Calculated properties

At the r²SCAN level, Li_Au (next to 12 Pd) in intermetallic Pd8Au3 in C2/m, #12 (site fraction 1/9) shows an average DOS within approximately ±0.4 eV of the Fermi level of 1.282 states/eV per atom.